Computed values

According to PBEsol on HSE06 geometries, the Ga–vacancy pair in Si (charge -1, spin 1, about C3v symmetry, nucleus: Si with 3 Si at 2.37 Å, with the most spin, mean of 3 alike) has a Voronoi atomic spin population ρ of 0.308 electrons.
At the DFT (r2SCAN) level, O-vacancy defect near the interface of an amorphous Al₂O₃ film on amorphous In₃GaZn₂O₈ (distance to interface 2 = 1.4 Å, in a-Al₂O₃, Al coordination number 3, EF − E_VBM(a-In₃GaZn₂O₈) = 0, μ from the O₂ molecule) (remark: one site in one model; includes a wider rearrangement of the stack; not checked against measurements) shows a ΔHf (q = 0) of 6.30 eV.